## tetragonal AlPO4 (space group P-421c)
r²SCAN results
magnetic moment per atom: 0.00 μB/atom

## orthorhombic Tl2TiO5 (space group Pbam)
HSE results
magnetic moment per atom: 0.00 μB/atom